{"formula": "CsCl-type YbZn", "xc": "r²SCAN", "TCR at 300 K [% per K]": 0.35, "electrical resistivity at 77 K [μΩ·cm]": 2.4, "300 K resistivity of a 8 nm line along the most conductive of the three axes [μΩ·cm]": 23, "current-weighted carrier mean free path ℓ (300 K) [nm]": 11, "Drude scattering time τ at 300 K [fs]": 21, "Wiedemann–Franz electronic thermal conductivity at 300 K [W m-1 K-1]": 61}